Calculations on tetrakis(tert-butoxo)hafnium adsorbed on a full inhibitor layer of ethanol (bound by EtOH → C2H5O* + ½ H2; 5.7 per nm²) on clean Ru(0001) (A = 1.57 nm² per cell) with rev-vdW-DF2//r²SCAN+rVV10 (remark: not checked against measurements) yield a molecular ΔE_ads (negative for binding) of -0.73 eV. Calculations on bis(ethylcyclopentadienyl)ruthenium adsorbed on a full inhibitor layer of tris(dimethylamino)(methyl)silane (bound by SiMe(NMe2)3 + H* → SiC5H15N2* + C2H7N; 1.4 per nm²), less one molecule per cell, on amorphous SiO2 film surface with an areal OH density of 4.1/nm² (A = 1.45 nm² per cell) with r²SCAN+rVV10 (remark: not checked against measurements; one patch of a glass that a learned potential made; the slab has a lower form) yield a molecular ΔE_ads (negative for binding) of -1.16 eV. With rev-vdW-DF2//r²SCAN+rVV10, we obtain for (cyclopentadienyl)tris(dimethylamido)hafnium adsorbed on a full inhibitor layer of butanethiol (bound by BuSH → C4H9S* + ½ H2; 6.1 per nm²), less one molecule per cell, on clean Cu(111) (A = 1.48 nm² per cell) (remark: not checked against measurements) a molecular ΔE_ads (negative for binding) of -0.64 eV. With rev-vdW-DF2//r²SCAN+rVV10, we obtain for tetrakis(ethylmethylamido)hafnium adsorbed on a full inhibitor layer of pyridine (bound by pyridine → C5H4N* + ½ H2; 4.7 per nm²) on clean W(110) (A = 1.48 nm² per cell) (remark: not checked against measurements) a molecular ΔE_ads (negative for binding) of -0.62 eV. With r²SCAN+rVV10, we obtain for isopropoxodimethylaluminium adsorbed on clean Mo(110) (A = 1.12 nm² per cell) a molecular ΔE_ads (negative for binding) of -2.87 eV. Calculations on tetrakis(dimethylamido)hafnium adsorbed on a full inhibitor layer of benzenethiol (bound by PhSH + OH* → C6H5S* + H2O; 4.2 per nm²), less one molecule per cell, on amorphous HfO2 film surface with an areal OH density of 6.7/nm² (A = 1.19 nm² per cell) with optB88-vdW//r²SCAN+rVV10 (remark: not checked against measurements; one patch of a glass that a learned potential made) yield a molecular ΔE_ads (negative for binding) of -1.16 eV. With HSE06-D3(BJ)//r²SCAN+rVV10, we obtain for MoO2Cl2 adsorbed on a full inhibitor layer of phenol (bound by phenol → C6H5O* + H*; 1.7 per nm²) on NH2/NH-terminated amorphous Si3N4 (4.3 NH2/nm², 4.3 NH/nm²) (A = 1.16 nm² per cell) (remark: not checked against measurements; one patch of a glass that a learned potential made; the slab has a lower form) a molecular ΔE_ads (negative for binding) of -1.54 eV. With RPBE//r²SCAN+rVV10, we obtain for H2O adsorbed on a full inhibitor layer of 3-hexyne (bound by hexyne → C6H9* + ½ H2; 2.8 per nm²) on bare TiN(100) slab (A = 1.78 nm² per cell) (remark: r2SCAN+rVV10 missed its lab check on layers' densities and losses) a molecular ΔE_ads (negative for binding) of -0.11 eV. Calculations on WCl5 adsorbed on a full inhibitor layer of bis(dimethylamino)dimethylsilane (bound by SiMe2(NMe2)2 + H* → SiC4H12N* + C2H7N; 1.8 per nm²), less one molecule per cell, on amorphous Al2O3 film surface with an areal OH density of 7.2/nm² (A = 1.11 nm² per cell) with rev-vdW-DF2//r²SCAN+rVV10 (remark: not checked against measurements; includes a rearrangement of the surface; one patch of a glass that a learned potential made; the slab has a lower form) yield a molecular ΔE_ads (negative for binding) of -1.68 eV.